Calculated properties

We ran r²SCAN+rVV10 on an individual Pt adatom on Pt(111) with a 25% monolayer coverage of S (remark: not checked against measurements; the program warned about an electronic state; the added element's arrangement is assumed) and found that its hopping diffusion barrier in the easiest direction is 0.462 eV. When a Mn–Cd defect pair (Mn<sub>Ga</sub>–Cd<sub>Ga</sub>) in wurtzite gallium nitride (charge +1, spin 1, about Cs symmetry, nucleus: Ga with 4 N at 1.92 to 2.02 Å, 3.19 Å from the atom with the most spin, mean of 2 alike) is calculated with HSE06 (remark: the isotropic part lacks core polarization), the principal ⁶⁹Ga hyperfine value (smallest in size) is 25.6 MHz, the principal ⁶⁹Ga hyperfine value (middle in size) is 25.9 MHz and the principal ⁶⁹Ga hyperfine value (largest in size) is 31.5 MHz. When the reaction Si2H6(g) + H* → Si2H5* + H2(g) (exchange with a surface group; the molecule's Si atom gives one of its own H atoms to the leaving group, and takes the surface's) at a surface Ge atom on H-covered Ge(001)-2×1 (2.56 nm² cell) is calculated with r²SCAN+rVV10, the Si-Ge distance at the transition state (a bond that the reaction forms) is 3.77 Å, the Si-H distance at the transition state (a bond that the reaction forms) is 2.66 Å, the H-H distance at the transition state (a bond that the reaction forms) is 1.10 Å, the Si-H distance at the transition state (a bond that the reaction breaks, shorter of two) is 1.55 Å, the Si-H distance at the transition state (a bond that the reaction breaks, longer of two) is 1.64 Å and the Ge-H distance at the transition state (a bond that the reaction breaks) is 1.54 Å. When cleavage of the NbF<sub>3</sub>Cl–F bond in gas-phase NbF<sub>4</sub>Cl is calculated with CCSD(T)//ωB97X-D3(BJ) (remark: not checked against measurements), the bond dissociation energy at 0 K is 5.15 eV. When an In atom (bonded to 5 O; 3.65 Å from the defect) at an O vacancy (charge +2; the missing O was bonded to 2 In and 2 Ga; nearest metals Ga at 2.1 Å, In at 2.3 Å, Ga at 2.4 Å, In at 2.7 Å and Ga at 3.3 Å) in amorphous 2:3:1 indium-gallium-zinc oxide is calculated with r²SCAN (remark: not checked against measurements; a learned potential made the glass; without the cell's charged background, about 0.2 eV higher per unit of positive charge; with the core hole its sign may differ), the initial-state In 1s binding-energy shift (relative to its element's mean in the defect-free film) is -0.18 eV and the initial-state In 1s binding-energy shift (relative to the same atom without the defect) is 0.14 eV. When an O atom (bonded to 3 In at 2.11 to 2.26 Å) in amorphous 10:1:1 indium-gallium-zinc oxide (quenched structure 6, no defects) is calculated with r²SCAN (remark: such values missed their lab check; a learned potential made the glass; the sign means little, as η is near 1), the quadrupole coupling C_Q of ¹⁷O is 2.12 MHz and the field-gradient asymmetry η is 0.96. We ran LAK on r²SCAN geometries on InGaZnO<sub>4</sub> (space group R3m) doped with 1.4×10²¹ cm⁻³ As on 11.1% of the Ga sites (crystalline, Ga and Zn in distinct layers, ordered neutral dopants, lattice constants fixed at pristine r2SCAN values, dopant site symmetry m, SOC neglected) (remark: not checked against measurements; another form is close in energy, and other methods may prefer it; one dopant per cell can't show mixed charge states) and found that its number of free carriers per dopant in the host's bands is 0.00. We ran PBE0-D3(BJ)/SMD//B3LYP-D4 on the breaking of the Si-N bond of the SiN_x model cluster Si(NHSiH<sub>3</sub>)F<sub>2</sub>-NHSiH<sub>3</sub> by the H<sub>3</sub>PO<sub>4</sub>/H<sub>3</sub>O⁺ pair in water (1 M pre-complexed etchant, +3 explicit H2O, associative route) (remark: this method missed its lab check) and found that its Gibbs energy of the reactant complex relative to the separated reactants (25 °C) is 26.6 kJ/mol, its Gibbs energy of the first transition state relative to the separated reactants (Si-O forms, 25 °C) is 50.3 kJ/mol, its Gibbs energy of the first intermediate relative to the separated reactants (adduct, 25 °C) is 14.3 kJ/mol, its Gibbs energy of the second intermediate relative to the separated reactants (adduct, 25 °C) is -2.4 kJ/mol and its Gibbs energy of the product complex relative to the separated reactants (25 °C) is -43.3 kJ/mol. When HBr adsorbed on the clean TaC(100) surface (coverage 0.78 per nm², reacted: split into Br (on Ta) and H (on Ta), 1 Br-H bond opened) is calculated with vdW-DF2 (remark: the same calculation in r2SCAN+rVV10 missed its lab check), the reactive adsorption energy from the gas (negative if exothermic) is -1.85 eV. We ran r²SCAN+rVV10 on the reaction P-O + HBr → P-Br + H-O of one molecule with one P-O bond in B/P co-doped amorphous silica (3 B and 2 P per 14 Si, Si<sub>28</sub>B<sub>6</sub>P<sub>4</sub>O<sub>75</sub> supercell) (d(P–O) = 1.58 Å, site selected for a low-lying TS and product, P attacked (4 O neighbours), O leaving (1 P + 1 Si, at 137° to the bond)) (remark: not checked against measurements; the glass is a bond-switching model) and found that its energy of the molecule beside the bond before it reacts (relative to the free gas and the empty glass) is -0.54 eV. We ran ωB97X-D3(BJ) on the pre-reaction complex for the gas-phase abstraction reaction RhH(CO)<sub>4</sub> + CF<sub>3</sub> → Rh(CO)<sub>4</sub> + CHF<sub>3</sub> (doublet spin state) and found that its Rh-H distance (bond that the reaction breaks) is 1.58 Å, its Rh-H Mayer bond order (bond that the reaction breaks) is 0.78, its C-H distance (bond that the reaction forms) is 3.33 Å and its C-H Mayer bond order (bond that the reaction forms) is 0.00. We ran r²SCAN on a Ga atom (bonded to 4 O; 3.57 Å from the defect) at an O vacancy holding one H (charge +1; as H on metal; the missing O was bonded to 1 Ga and 3 Zn; nearest metals Zn at 1.8 Å, Zn at 1.8 Å, Zn at 2.7 Å, Zn at 2.9 Å and Ga at 2.9 Å) in amorphous 1:3:6 indium-gallium-zinc oxide (remark: such values missed their lab check; a learned potential made the glass; includes a lasting rearrangement of the glass; the sign means little, as η is near 1) and found that its quadrupole coupling C_Q of ⁷¹Ga is 20.2 MHz and its field-gradient asymmetry η is 0.95. We ran RPBE on r²SCAN geometries on Na interstitial in a-Ta<sub>4</sub>N (relaxed from the largest voids, site-averaged) (remark: the same calculation in r2SCAN missed its lab check; a learned potential made the glass; single hops understate the barrier to diffusion) and found that its barrier of the easiest single hop is 1.92 eV and its solution energy at the easiest hop's saddle (against bulk Na) is 4.54 eV. We ran binary-encounter-Bethe (BEB) theory on G0W0 levels//ωB97X-D3(BJ) on gaseous SiH2(OH2) (name: aquadihydridosilicon) (remark: not checked against measurements) and found that its total electron-impact ionization cross section at 10 eV is 0.664 Å², its total electron-impact ionization cross section at 12 eV is 1.44 Å², its total electron-impact ionization cross section at 15 eV is 2.63 Å², its total electron-impact ionization cross section at 20 eV is 4.31 Å², its total electron-impact ionization cross section at 30 eV is 6.38 Å² and its total electron-impact ionization cross section at 50 eV is 7.62 Å². When H<sub>2</sub>(ads) → 2 H(ads) on Ir(111) with 7.8 preadsorbed Cl atoms per nm² (slab area 1.03 × 10⁻¹⁴ cm² per cell) is calculated with RPBE//rev-vdW-DF2 (remark: the search may have missed a lower arrangement of the layer; no saddle was found on the path), the energy of the proposed path's top above the adsorbed reactant is 0.18 eV, the energy of the proposed path's top above the separately adsorbed products is 0.29 eV and the energy of the proposed path's top relative to the gas-phase reactant is 0.26 eV. We ran LAK on r²SCAN geometries on cubic ZnS (F-43m) doped with I on 6.25% of the S sites (1.6×10²¹ cm⁻³) (periodic charge-neutral doping, pristine r2SCAN lattice constants, SOC not included) (remark: the same calculation in HSE06 missed its lab check; the sampled k-points may miss some valleys) and found that its rise of the absorption edge (undoped host with as many electrons in jellium) is 1.224 eV, its optical effective mass (undoped host with as many electrons in jellium) is 0.520 m_e and its unscreened plasma energy (undoped host with as many electrons in jellium) is 2.06 eV.